At the DFT (PBEsol) level, L12 SnPd3 shows a modulus of rigidity (Hill average) of 66.99 GPa, a VRH-averaged elastic modulus E of 178.7 GPa, a single-crystal elastic constant C11 of 245.6 GPa, a single-crystal elastic constant C12 of 146.0 GPa, a single-crystal elastic constant C44 of 81.68 GPa and a νH of 0.334.

At the r2SCAN meta-GGA level, monoclinic In3TiN4 in Pm shows a volume per atom of 15.0 Å³ per atom.

At the SevenNet-l3i5+D3(BJ) (machine-learned potential) level, rhombohedral GaScCO in R-3m (remark: without LO-TO splitting) shows a top zone-centre optical mode of 625 1/cm.

According to MACE-MPA-0 (machine-learned potential), Nb5Re in P4/mmm has a Γ-point frequency of the computational cell's topmost phonon branch of 241.1 1/cm.

According to HISS, orthorhombic MoRuCN in Amm2 has a volume per atom of 9.9 Å³ per atom.

At the evGW@r2SCAN level, hexagonal Sr2NCl in P6_3/mmc shows a calculated energy gap of 3.47 eV.

According to PET-MAD-S 1.6 (machine-learned potential), monoclinic MoZnSe4 in P2/c has a frequency of the lowest Γ-point optical mode (negative values denote imaginary frequencies) of 40.33 1/cm.

According to PBEsol+D3, cubic SnInSb in F-43m has a density of states N(E) averaged over approximately EF ± 0.2 eV of 0.649 states/eV per atom and a mean Fermi velocity ⟨vF⟩ of 9.549 10⁵ m/s.